Computed values

vdW-DF-cx gives the cubic cadmium sulfide(110) surface [F4̄3m, #216] (film 4.2 angstroms in thickness) (remark: doubtful: it includes the strain energy of another functional's geometry) a γ_surf of 0.44 J/m2.

PBE predicts that a neutral O interstitial in Ga2Al3Sb5 [R3m] (30-atom cell) has a max. displacement of host atoms of 0.679 Å.